Computed values

Within r²SCAN+D3(BJ), trigonal GeHg$_2$SnO$_5$ [P3m1] is found to have a V/N of 14.5 Å³ per atom.

Within PET-OMat-S (machine-learned potential), monoclinic Rh$_2$NiCu [Cm] (uniaxially strained by +0.75% along [100]) is found to have a V/N of 12.9 Å³ per atom.